orthorhombic Ga8Rh3Sr3 in Immm by r²SCAN -> permittivity at 633 nm (ε1) -1.7, permittivity at 633 nm (ε2) 18
YScP2 in R-3m by r²SCAN -> permittivity at 633 nm (ε1) 8.3, permittivity at 633 nm (ε2) 12
ScCoPdAl in F-43m by r²SCAN -> permittivity at 633 nm (ε1) -0.55, permittivity at 633 nm (ε2) 14
monoclinic Ag2F5 in C2/c by r²SCAN -> permittivity at 633 nm (ε1) -0.79, permittivity at 633 nm (ε2) 4.0
tetragonal Ga2Pd2Mg in P4/mbm by r²SCAN -> permittivity at 633 nm (ε1) -5.9, permittivity at 633 nm (ε2) 26
tetragonal Cr2Mo3V7 in I4/mmm by r²SCAN -> permittivity at 633 nm (ε1) 2.8, permittivity at 633 nm (ε2) 29
tetragonal ZnRu2Nb in P4/mmm by r²SCAN -> permittivity at 633 nm (ε1) 26, permittivity at 633 nm (ε2) 28
ZrCu5 in P6/mmm by r²SCAN -> permittivity at 633 nm (ε1) -7.5, permittivity at 633 nm (ε2) 20
tetragonal InPd2Lu2 in P4/mbm by r²SCAN -> permittivity at 633 nm (ε1) -5.4, permittivity at 633 nm (ε2) 12
AgNiS2 in R-3m by r²SCAN -> permittivity at 633 nm (ε1) 7.8, permittivity at 633 nm (ε2) 8.4
hexagonal Ni6HfSi4 in P-6m2 by r²SCAN -> permittivity at 633 nm (ε1) 4.2, permittivity at 633 nm (ε2) 19
orthorhombic GaAg2MgBa in Imm2 by r²SCAN -> permittivity at 633 nm (ε1) -9.2, permittivity at 633 nm (ε2) 10
rhombohedral ZnCuRhLa in R3m by r²SCAN -> permittivity at 633 nm (ε1) -4.3, permittivity at 633 nm (ε2) 21
hexagonal ZnHf4C2As in P-6m2 by r²SCAN -> permittivity at 633 nm (ε1) 4.1, permittivity at 633 nm (ε2) 8.9
RbLuCuTe3 in Cmcm by r²SCAN+rVV10 -> permittivity at 633 nm (ε1) 4.2, permittivity at 633 nm (ε2) 1.3
trigonal Ga2MoV3C2 in P3m1 by r²SCAN -> permittivity at 633 nm (ε1) 7.7, permittivity at 633 nm (ε2) 20
tetragonal InScY2C in P4/mmm by r²SCAN -> permittivity at 633 nm (ε1) 13, permittivity at 633 nm (ε2) 19
TaNi9Al2 in P4/mmm by r²SCAN -> permittivity at 633 nm (ε1) -10, permittivity at 633 nm (ε2) 29
orthorhombic SnGaLa2 in Amm2 by r²SCAN -> permittivity at 633 nm (ε1) 7.5, permittivity at 633 nm (ε2) 18
hexagonal Ga9Fe2Ba in P6/mmm by r²SCAN -> permittivity at 633 nm (ε1) 13, permittivity at 633 nm (ε2) 40
orthorhombic RuLaB4 in Pbam by r²SCAN -> permittivity at 633 nm (ε1) 14, permittivity at 633 nm (ε2) 15
orthorhombic Sn3Sr7N2 in Cmmm by r²SCAN -> permittivity at 633 nm (ε1) 8.8, permittivity at 633 nm (ε2) 11
tetragonal Tl3HgNa4 in P-4m2 by r²SCAN -> permittivity at 633 nm (ε1) -17, permittivity at 633 nm (ε2) 31
Ca3PtIn3Ge2 in P-62m by r²SCAN -> permittivity at 633 nm (ε1) 9.2, permittivity at 633 nm (ε2) 22
tetragonal VTiSi2As2 in P4mm by r²SCAN -> permittivity at 633 nm (ε1) 21, permittivity at 633 nm (ε2) 23
cubic In3Mg in Pm-3m by r²SCAN -> permittivity at 633 nm (ε1) -41, permittivity at 633 nm (ε2) 16
SrInAl in C2/m by r²SCAN -> permittivity at 633 nm (ε1) 6.6, permittivity at 633 nm (ε2) 30
rhombohedral Pt2PdRuLa6 in R3 by r²SCAN -> permittivity at 633 nm (ε1) -0.43, permittivity at 633 nm (ε2) 16
orthorhombic Ga2Zn3Sr3 in Cmcm by r²SCAN -> permittivity at 633 nm (ε1) -3.6, permittivity at 633 nm (ε2) 19
CaLaMg in P4/nmm by r²SCAN -> permittivity at 633 nm (ε1) -12, permittivity at 633 nm (ε2) 14
monoclinic Zn9Ni3Sr in C2/m by r²SCAN -> permittivity at 633 nm (ε1) -5.0, permittivity at 633 nm (ε2) 19
monoclinic Al2Ba2Ge3 in C2/m by r²SCAN -> permittivity at 633 nm (ε1) 9.8, permittivity at 633 nm (ε2) 14